non-crystalline LaAlO3, reaction Al-O + HF → Al-F + H-O of one molecule with one Al-O bond, at one 1.76 Å bond picked for a low transition state, with the attacked Al bonded to 4 O, and the leaving O to 1 Al and 3 La at angles of 84°, 123° and 131° to the bond, in the product by r2SCAN+rVV10 (remark: a learned potential made the glass; other bonds change too; the molecule falls apart with no barrier; the attacked bond doesn't fully break) → net charge on the attacked Al by Bader partitioning 2.50 e, Bader charge of the leaving oxygen -1.49 e, QTAIM charge of the molecule's F atom -0.86 e, Bader charge on the transferred H atom 0.63 e